Computed values

Calculations on an In atom (bonded to 6 O; 2.55 Å from the defect) at an O vacancy (charge +2; the missing O was bonded to 3 In and 1 Zn; nearest metals In at 1.8 Å, Zn at 2.2 Å, In at 2.4 Å, In at 2.6 Å and Zn at 3.3 Å) in a-InGaZnO4 obtained at a quenching rate of 270 K ps⁻¹ with LAK on r²SCAN geometries (remark: such values missed their lab check, which had only other elements; a learned potential made the glass; includes a lasting rearrangement of the glass) yield a ¹¹⁵In NQCC (C_Q) of -309 MHz.